We ran r2SCAN-L on Sc5GaTe4 in I4/m, no. 87 (at 1 GPa) and found that its density of states within about 0.2 eV of the Fermi level is 0.526 states/eV per atom.
When VTe in Cmcm, no. 63 (+2.4% uniaxial strain along [100]) is calculated with r2SCAN, the largest spin moment on one atom is 2.258 μB.